We ran r²SCAN on Co1 Ni2 Pt1 Si5 [P3m1] and found that its density of electronic states g(E) within roughly 0.2 eV on either side of the Fermi level is 0.362 states/eV per atom.
When sulfur incorporated on the phosphorus sublattice in Ba1 P2 Pd2 Sr1 [P-3m1] (1 of 8 replaced) is calculated with LDA (remark: doubtful: it includes the strain energy of another functional's geometry), the energy of substitution is -1.43 eV.
When a neutral copper interstitial in Al5 As2 P1 Sb2 [R3m] (40-site supercell) is calculated with LDA (remark: doubtful: the moment doesn't fit the electron count, so bands are partly filled on this k-mesh), the theoretical energy gap between occupied and unoccupied states is 0.000 eV.
When a Fe1 Sc5(100) slab [C2/m] (slab thickness = 10.2 Å) is calculated with GGA-PBEsol, the surface energy per unit area is 1.11 J/m².
We ran r2SCAN+rVV10 on a F6 Ir1 K1(11-20) slab [R-3m] (slab thickness = 3.8 Å) and found that its magnetic moment per atom is 0.25 μB per atom.
When a D019 Ti3Al(10-10) slab (slab thickness = 14.8 Å) is calculated with r²SCAN, the theoretical band gap is 0.00 eV. As measured, bulk Ti3Al (P63/mmc) has a band gap of 0 eV (metallic, no gap).
We ran LDA on Fe1 Pd1 Rh1 Zn1 [F-43m] and found that its density of electronic states g(E) within roughly 0.2 eV on either side of the Fermi level is 0.934 states/eV per atom, its avg. Fermi velocity v_F is 2.170 10⁵ m/s, its spin polarisation near the Fermi level is -80.69 % and its largest on-site spin moment is 3.072 μ_B.
When an Al3 Pd4 Zr1(10-10) slab [R-3m] (slab thickness = 6.3 Å) is calculated with EAM (force field), the surface energy per unit area is 1.48 J/m².
When an Al3 Pt1 Ta1 Ti1(110) slab [Amm2] (slab thickness = 8.2 Å) is calculated with TASK, the work function Φ is 3.94 eV.
We ran GGA-PBEsol on Ir1 Ta1 Ti2 [P4/mmm] and found that its elastic modulus C13 is 147.6 GPa, its elastic modulus C33 is 248.8 GPa, its elastic modulus C44 is 115.5 GPa and its Poisson's ratio (Hill) is 0.362.
We ran HSE on phosphorus incorporated on the carbon sublattice (site 3 of 8) in C2 Nb1 Ta1 [R3m] (doped with 12.5% phosphorus) and found that its density of electronic states g(E) within roughly 0.4 eV on either side of the Fermi level is 0.288 states/eV per atom.
We ran HSE on a neutral boron antisite on the sulfur site (site 3 of 5) in B2 S5 Sr2 [P1] (36-site supercell) and found that its theoretical largest eigenvalue gap in the neighborhood of the Fermi level is 1.556 eV, its theoretical energy gap between occupied and unoccupied states is 1.556 eV, its total magnetization of the cell is 1 μ_B and its largest on-site spin moment is 0.128 μ_B.
When tin incorporated on the antimony sublattice in In4 N2 P1 Sb1 [Amm2] (1 of 4 replaced) is calculated with GGA-PBEsol, the density of electronic states g(E) within roughly 0.4 eV on either side of the Fermi level is 0.184 states/eV per atom.
When Fe3 La2 [P-3m1] is calculated with MS-PBEl, the density of electronic states g(E) within roughly 0.2 eV on either side of the Fermi level is 0.828 states/eV per atom, the spin polarisation near the Fermi level is 13.78 % and the largest on-site spin moment is 1.737 μ_B.
We ran HSE on Cd substituting for Ge in Hf3Ge2 [P4/mbm] (1 in 12) and found that its density of electronic states g(E) within roughly 0.4 eV on either side of the Fermi level is 0.516 states/eV per atom.
When a Ni5 Rh4(100) slab [I4/mmm] (slab thickness = 15.5 Å) is calculated with SevenNet-0 (machine-learned potential), the surface energy per unit area is 2.32 J/m².
When As1 Au2 Cs4 P1 [Amm2] is calculated with HSE, the volume is 36.7 Å³/atom.
When a Ba1 Fe2 H6(10-11) slab [P6/mmm] (slab thickness = 6.2 Å) is calculated with GGA-PBEsol, the density of electronic states g(E) within roughly 0.2 eV on either side of the Fermi level is 0.258 states/eV per atom, the spin polarisation near the Fermi level is -63.22 % and the largest on-site spin moment is 2.436 μ_B.
We ran HSE on O4 Sr1 Y1 [C2/m] (remark: doubtful: it relaxed to a cell whose proportions differ from the given one's by over 8%) and found that its theoretical band gap is 0.00 eV.
When a Hf1 N2 Zr1(11-20) slab [P6_3/mmc] (slab thickness = 7.9 Å) is calculated with GAM, the work function Φ is 3.44 eV.
We ran r2SCAN+D3(BJ) on B2 Ca1 H13 N3 [P2_1/c] and found that its theoretical largest eigenvalue gap in the neighborhood of the Fermi level is 5.102 eV and its theoretical energy gap between occupied and unoccupied states is 5.102 eV.
We ran AM05 on lead incorporated on the aluminum sublattice (site 1 of 5) in Al5 As1 In1 Sb5 [P3m1] (1 of 20 replaced) (remark: doubtful) and found that its total magnetization of the cell is 0.493 μ_B and its largest on-site spin moment is 0.074 μ_B.
When bismuth incorporated on the calcium sublattice in Ca1 F8 Sr3 [I4/mmm] (1 of 4 replaced) is calculated with SevenNet-0 (machine-learned potential), the energy of substitution is 5.91 eV.
We ran r2SCAN+rVV10 on an Ag1 F8 Ga1 Ni2(100) slab [Cmmm] (slab thickness = 10.0 Å) and found that its E_vac − E_CBM is 5.40 eV.